Computed values

Within r²SCAN+rVV10, the band of the Si-O stretch of OH bonded to Hf and Si (mixed with the motion of the slab's own bonds; bend of OH bonded to Si; 2 modes per cell) at the reacting site after the step O-HfCl3* + N2H4 → O-HfCl2(NHNH2)* + HCl (earlier: HfCl4 binds at O-H and loses Cl as HCl) on α-cristobalite SiO₂(101) slab bearing 4.9 single silanols (≡Si-OH) per square nanometer of surface (1.6 nm² per periodic cell) (remark: such values missed their lab check in r2SCAN+rVV10; the product may have lower forms; less sure, as it couples to atoms that were held) is found to have a harmonic wavenumber (intensity-weighted mean) of 834 cm-1.